Simulation summary

compound  space group  system  method  ΔEf [eV atom⁻¹]
ordered CdS0.5Te0.5  P3m1, trigonal  P3m1 order with 38% unlike pairs  r²SCAN  -0.63